[r2SCAN+U] Rb2NaVOF5 in I4mm, tetragonal: vibrational Helmholtz energy A_vib at 50 K = 46 meV atom⁻¹, vibrational Helmholtz energy A_vib at 100 K = 43 meV atom⁻¹, vibrational Helmholtz energy A_vib at 200 K = 28 meV atom⁻¹, vibrational Helmholtz energy A_vib at 298 K = 3 meV atom⁻¹, vibrational Helmholtz energy A_vib at 600 K = -113 meV atom⁻¹, vibrational Helmholtz energy A_vib at 1000 K = -323 meV atom⁻¹
[r2SCAN+rVV10] SrGaAlTe4 in P4/nbm: vibrational Helmholtz energy A_vib at 50 K = 23 meV atom⁻¹, vibrational Helmholtz energy A_vib at 100 K = 16 meV atom⁻¹, vibrational Helmholtz energy A_vib at 200 K = -10 meV atom⁻¹, vibrational Helmholtz energy A_vib at 298 K = -48 meV atom⁻¹, vibrational Helmholtz energy A_vib at 600 K = -209 meV atom⁻¹, vibrational Helmholtz energy A_vib at 1000 K = -481 meV atom⁻¹
[r2SCAN+U] Ag2FeInO4 in P-3m1, trigonal: vibrational Helmholtz energy A_vib at 50 K = 54 meV atom⁻¹, vibrational Helmholtz energy A_vib at 100 K = 51 meV atom⁻¹, vibrational Helmholtz energy A_vib at 200 K = 37 meV atom⁻¹, vibrational Helmholtz energy A_vib at 298 K = 15 meV atom⁻¹, vibrational Helmholtz energy A_vib at 600 K = -90 meV atom⁻¹, vibrational Helmholtz energy A_vib at 1000 K = -287 meV atom⁻¹
[DFT-r2SCAN] ordered Mg0.75Zn0.25O in Cmmm, orthorhombic: vibrational Helmholtz energy A_vib at 50 K = 68 meV atom⁻¹, vibrational Helmholtz energy A_vib at 100 K = 68 meV atom⁻¹, vibrational Helmholtz energy A_vib at 200 K = 62 meV atom⁻¹, vibrational Helmholtz energy A_vib at 298 K = 49 meV atom⁻¹, vibrational Helmholtz energy A_vib at 600 K = -26 meV atom⁻¹, vibrational Helmholtz energy A_vib at 1000 K = -181 meV atom⁻¹